Computed values

With rev-vdW-DF2, we obtain for Hf<sub>3</sub>SnSe<sub>7</sub>Te in P3m1, no. 156 (+0.8% biaxial strain in the (0001) plane) a computed band gap of 0.00 eV.